First-principles data

La3CoAl3Sn2 (space group P31m), neutral Al vacancy, 27-atom cell; DFT-HSE06; density of states within about 0.4 eV of the Fermi level 0.368 states/eV per atom
AlGa₂P₂Sb (space group Cm, monoclinic); PBEsol+D3(BJ); calculated band gap 0.77 eV
Sn₂SrSe₃ (space group P3̄m1, trigonal), (101̄0) surface, slab thickness = 14.8 Å; DFT-PBEsol; ionization potential 4.70 eV
GaIn₅P₆ (space group C222, orthorhombic), neutral vacant In site (site 3 of 3), vs. pure elements, 24 atoms/cell; DFT-PBEsol; formation energy 4.06 eV
In₄Ir₅Fe (space group P4/mmm, tetragonal); MACE-MPA-0 (machine-learned potential); lowest optical phonon at the zone centre (negative if imaginary) 38.78 cm⁻¹
AlGa₄Zn₃Ca₂ (space group P4̄m2, tetragonal); DFT (LDA); density of states within about 0.4 eV of the Fermi level 0.294 states/eV per atom
Pd₃HfSc₂Ge₃ (space group Amm2, orthorhombic), (010) surface, slab thickness = 5.8 Å; r2SCAN+D3(BJ); surface energy 2.14 J/m2
Cs₂SeCl₆ (space group Fm3̄m, cubic), (110) surface, slab thickness = 7.3 Å; MS0; ionization potential 6.85 eV
Nb₂AlZrC₃ (space group Cm, monoclinic); DFT-r2SCAN; volume 12.8 Å³/atom
enargite-type Cu₃PS₄, Sc-on-Cu substitution (site 1 of 2), 1 in every 12 substituted; DFT-PBEsol (remark: doubtful: the cell isn't fully relaxed); calculated widest gap near the Fermi level 0.797 eV; calculated gap between filled and empty levels 0.797 eV
CuMgKS₂ (space group P1̄, triclinic), Bi-on-S substitution, 1 in every 12 substituted; LDA+U; net spin moment of the cell 1.001 μB; largest spin moment on one atom 0.341 μB
tetragonal rutile VO₂, Se-on-O substitution, 25% Se doping; DFT-r2SCAN; lattice constant a 5.114 Å; lattice constant c 2.833 Å; mean distance from the doped site to its 3 nearest neighbours 2.565 Å; change in volume per atom 23.61 %
Cr₅V₃ (space group P4/mmm, tetragonal), neutral vacant Cr site (next to 9 Cr and 5 V), chromium-rich, 32 atoms/cell; DFT-HSE06 (remark: doubtful: it includes the strain energy of another functional's geometry); formation energy 2.92 eV
Sn₂Ti₅ (space group C2/m, monoclinic), neutral vacant Sn site, 28 atoms per supercell; DFT-r2SCAN; density of states within about 0.4 eV of the Fermi level 1.090 states/eV per atom
TiO₂-II; vdW-DF-cx (remark: doubtful: it includes the strain energy of another functional's geometry); formation energy -3.34 eV/atom [experiment: TiO2 (phase not stated): formation enthalpy -944.7 kJ/mol, or -3.264 eV/atom (298 K)]
PdBaGe₂ (space group R3̄m, rhombohedral), (112̄0) surface, slab thickness = 12.8 Å; DFT (LDA); density of states within about 0.2 eV of the Fermi level 0.464 states/eV per atom
antifluorite Li₂O, P-on-O substitution, 1 in every 16 substituted; WC; calculated widest gap near the Fermi level 3.043 eV; calculated gap between filled and empty levels 0.000 eV [experiment: undoped Li2O (Fm-3m): band gap 8.0 eV (single crystal)]
ordered Ta₀.₅Nb₀.₅Pt₂ (space group Cmmm, orthorhombic); r2SCAN+SOC; density of states within about 0.4 eV of the Fermi level 0.403 states/eV per atom
IrRh4 (space group R-3m); PET-OMAD-S (machine-learned potential); shear modulus (Hill average) 194.6 GPa; Young's modulus (Hill average) 478.7 GPa; elastic constant C11 574.6 GPa; elastic constant C12 167.1 GPa; elastic constant C13 146.9 GPa; elastic constant C33 585.8 GPa
GaCu₂Ca₂ (space group C2/c, monoclinic), (010) surface, slab thickness = 5.6 Å; DFT-PBEsol; density of states within about 0.2 eV of the Fermi level 0.677 states/eV per atom
Sc₈As₂Se₅S (space group Immm, orthorhombic); DFT-PBEsol; volume 19.4 Å³/atom
TaLaN₂O (space group Fmmm, orthorhombic); DFT-r2SCAN; formation energy -2.25 eV/atom
ZnLaSi (space group I4̄m2, tetragonal), neutral La interstitial, 30 atoms per supercell; DFT-HSE06; density of states within about 0.4 eV of the Fermi level 0.340 states/eV per atom
NiCo₂W₃Ti₆ (space group Cmmm, orthorhombic); DFT-HSE06 (remark: doubtful: the cells may be in different spin or electronic states, so their differences needn't come from the stated change); density of states within about 0.4 eV of the Fermi level 0.624 states/eV per atom; shear modulus (Hill average) 53.88 GPa; Young's modulus (Hill average) 147.8 GPa
Fe₃As (space group P6₃/mmc, hexagonal), (0001) surface, slab thickness = 4.2 Å; PBEsol+DMFT; largest lasting moment of a d shell in the paramagnet 2.253 μB; largest instantaneous moment of a d shell 2.599 μB
Cu₃Ag (space group P4/mmm, tetragonal), Zn-on-Ag substitution, 25% Zn doping; DFT-HSE06; density of states within about 0.4 eV of the Fermi level 0.213 states/eV per atom
Ga3BAs4 (space group P3m1), neutral B vacancy, 32-atom cell; DFT-PBEsol; density of states within about 0.4 eV of the Fermi level 0.177 states/eV per atom
SnRb₂As₂ (space group Ibam, orthorhombic); DFT-HSE06; calculated widest gap near the Fermi level 1.473 eV; calculated gap between filled and empty levels 1.473 eV
OsPbBaO₆ (space group P312, trigonal); DFT-PBEsol; calculated widest gap near the Fermi level 0.560 eV; calculated gap between filled and empty levels 0.560 eV
NbKO₃ (space group Pm, monoclinic), As-on-Nb substitution, 1 in every 8 substituted; DFT-PBEsol; substitution energy 6.29 eV
Zr3NO (space group R-3), neutral Zr interstitial, 30-atom cell; DFT-HSE06; density of states within about 0.4 eV of the Fermi level 0.325 states/eV per atom
Pd4Au4Bi (space group I4/mmm); r2SCAN+SOC; density of states within about 0.2 eV of the Fermi level 0.400 states/eV per atom